{"compound": "Cl-terminated Si(001)-(2×1)", "system": "band of the antisymmetric Si-Cl stretch of Cl bonded to Si (2 modes per cell) at the reacting site after the step SiCl2(g) + Cl* → SiCl3* (at a surface Ge atom next to Ge), 2.4 nm² cell", "method": "r2SCAN+rVV10", "remark": "the product may have lower forms", "lowest harmonic frequency in the band [cm^-1]": 583, "highest harmonic normal-mode frequency within the band [cm^-1]": 597, "harmonic infrared absorption frequency for surface-normal polarisation [cm^-1]": 583, "harmonic wavenumber ν̃ probed by an in-plane electric field [cm^-1]": 592}
{"compound": "bare AlN(10-10)", "system": "band of the antisymmetric C-H stretch of CH3 bonded to Si (the higher in wavenumber of 2 such; 2 modes per cell) at the reacting site after the step SiMe3(NMe2) → SiMe3* + NMe2*, 0.9 nm² cell", "method": "r2SCAN+rVV10", "remark": "the product may have lower forms", "lowest harmonic frequency in the band [cm^-1]": 3135, "highest harmonic normal-mode frequency within the band [cm^-1]": 3154}
{"compound": "dried amorphous SiO2, with strained, exposed Si and 1.4 free OH per nm²", "system": "band of the Si-O stretch of OH bonded to Si (mixed with the motion of the slab's own bonds; 2 modes per cell), 1.5 nm² cell", "method": "r2SCAN+rVV10", "remark": "such values missed their lab check in r2SCAN+rVV10; one small patch, and a learned potential made the glass", "lowest harmonic frequency in the band [cm^-1]": 955, "highest harmonic normal-mode frequency within the band [cm^-1]": 966}
{"compound": "β-Si3N4(0001) with 6.0 NH2 and 6.0 NH per nm²", "system": "band of the antisymmetric C-H stretch of CH3 bonded to C (2 modes per cell) at the reacting site after the step N-H* + Si(nPr)Cl3 → N-Si(nPr)Cl2* + HCl, 1.5 nm² cell", "method": "r2SCAN+rVV10", "remark": "such values missed their lab check in r2SCAN+rVV10; the product may have lower forms", "lowest harmonic frequency in the band [cm^-1]": 3081, "highest harmonic normal-mode frequency within the band [cm^-1]": 3091, "harmonic infrared absorption frequency for surface-normal polarisation [cm^-1]": 3089, "harmonic wavenumber ν̃ probed by an in-plane electric field [cm^-1]": 3084}
{"compound": "otherwise H-covered Ge(110)", "system": "band of the bend of GeH bonded to three Ge (2 modes per cell) at the reacting site before the step SiH3CH3(g) → SiH2CH3* + H* (at two bonded surface atoms (bare Ge and bare Ge)), 1.4 nm² cell", "method": "r2SCAN+rVV10", "lowest harmonic frequency in the band [cm^-1]": 566, "highest harmonic normal-mode frequency within the band [cm^-1]": 580}
{"compound": "hydroxylated α-Al2O3(0001) surface with 15.3 bridging OH groups per nm²", "system": "band of the bend of OH bonded to two Al and Hf (the 3rd highest in wavenumber of 3 such; 2 modes per cell) at the reacting site after the step O-H* + Hf(OMe)4 → O-Hf(OMe)3* + MeOH, 1.4 nm² cell", "method": "r2SCAN+rVV10", "remark": "such values missed their lab check in r2SCAN+rVV10; the product may have lower forms; less sure, as it couples to atoms that were held", "lowest harmonic frequency in the band [cm^-1]": 816, "highest harmonic normal-mode frequency within the band [cm^-1]": 837, "harmonic infrared absorption frequency for surface-normal polarisation [cm^-1]": 832, "harmonic wavenumber ν̃ probed by an in-plane electric field [cm^-1]": 823}
{"compound": "hydroxylated monoclinic HfO2(001) (bridging OH density 7.6 nm⁻²)", "system": "band of the bend of OH bonded to two Hf (the 3rd highest in wavenumber of 3 such; 2 modes per cell) at the reacting site after the step O-H* + SiMe3(NMe2) → O-SiMe3* + HNMe2, 1.1 nm² cell", "method": "r2SCAN+rVV10", "remark": "such values missed their lab check in r2SCAN+rVV10; the product may have lower forms", "lowest harmonic frequency in the band [cm^-1]": 700, "highest harmonic normal-mode frequency within the band [cm^-1]": 717}